Compound, Symmetry, Case, Functional, Computed band gap [eV]
LiAgCl2, P4/mmm, -, PW91, 1.3
AlGaN2, "P3m1, no. 156", -, revPBE+D3(BJ), 3.0
(11-20) Al2CS surface, "R3m, no. 160", 13.8-Å-thick slab, DFT-LDA, 0.8
(11-20) Cd3HgSeTe3 surface, "R3m, no. 160", 9.1-Å-thick slab, DFT (PBE), 1.4